When the (100) surface of Bi2Ru2O7 (space group Fd-3m) (ending in half a plane of Bi2Ru2 over O) is calculated with r2SCAN meta-GGA, the surface energy γ is 1.1 J m⁻².